| Crystal | Space group | Case | Theory | Remark | Result |
|---|---|---|---|---|---|
| Pd2InTi | P4/mmm, no. 123 | - | HSE06 | - | formation energy -0.73 eV/atom |
| Sc3HfZr2Ru6 | Immm, no. 71 | - | PBEsol | - | longitudinal speed of sound in a polycrystal 5.650 km/s; transverse speed of sound in a polycrystal 3.024 km/s; elastic Debye temperature 396.7 K |
| Al3P2As | I-4m2, no. 119 | +0.5% (001) biaxial strain | PET-OMat-S (machine-learned potential) | without LO-TO splitting | highest zone-center phonon 428 cm-1 |
| NaVCl3 | P63/mmc, no. 194 | - | mBEEF | not the ground state | computed band gap 1.34 eV |